Simulation summary

La12Co5Pt [C2/m]
functional: r2SCAN+rVV10
V_zz at the Pt nucleus: -11.1 ×10²¹ V/m²
EFG asymmetry (Pt): 0.06

SrMgAu [Pnma]
functional: r²SCAN
V_zz at the Au nucleus: 17.6 ×10²¹ V/m²
EFG asymmetry (Au): 0.89
magnitude of C_Q(Au): 233 MHz
highest ν_NQR(Au): 131 MHz

AuBi2Sb2 [C2/m]
functional: r2SCAN+rVV10
V_zz at the Au nucleus: 9.17 ×10²¹ V/m²
EFG asymmetry (Au): 1
magnitude of C_Q(Au): 121 MHz
highest ν_NQR(Au): 69.9 MHz
EFG asymmetry (Bi): 0.03

Sr8MgGa2 [C2/m]
functional: r²SCAN
V_zz at the Mg nucleus: -0.46 ×10²¹ V/m²
EFG asymmetry (Mg): 0.56
magnitude of C_Q(Mg): 2.21 MHz
highest ν_NQR(Mg): 0.628 MHz
EFG asymmetry (Ga): 0.46

Ca8Mg2Pt [C2/m]
functional: r²SCAN
V_zz at the Pt nucleus: -23.7 ×10²¹ V/m²
EFG asymmetry (Pt): 0.23

TiPdPt [Pnma]
functional: r²SCAN
V_zz at the Pt nucleus: -10.2 ×10²¹ V/m²
EFG asymmetry (Pt): 0.89

Pd3PtSi2 [Pmc21]
functional: r²SCAN
V_zz at the Pt nucleus: -2.58 ×10²¹ V/m²
EFG asymmetry (Pt): 0.57

La4Ni2Au [Cc]
functional: r²SCAN
V_zz at the Au nucleus: 24.4 ×10²¹ V/m²
EFG asymmetry (Au): 0.60
magnitude of C_Q(Au): 322 MHz
highest ν_NQR(Au): 171 MHz

PuHgInSb [Pmmm]
functional: r2SCAN+rVV10
V_zz at the Hg nucleus: 8.23 ×10²¹ V/m²
EFG asymmetry (Hg): 0.99
magnitude of C_Q(Hg): 77.0 MHz
highest ν_NQR(Hg): 44.3 MHz

Sr5In [Cmmm]
functional: r²SCAN
V_zz at the In nucleus: 8.43 ×10²¹ V/m²
EFG asymmetry (In): 0.39
magnitude of C_Q(In): 157 MHz
highest ν_NQR(In): 25.9 MHz

FePdIrO6 [P-31c]
functional: r2SCAN+U
V_zz at the Ir nucleus: 11.5 ×10²¹ V/m²
EFG asymmetry (Ir): 0.00
magnitude of C_Q(Ir): 226 MHz
highest ν_NQR(Ir): 113 MHz

Pd4Pt2In [C2/m]
functional: r²SCAN
V_zz at the Pt nucleus: 3.43 ×10²¹ V/m²
EFG asymmetry (Pt): 0.94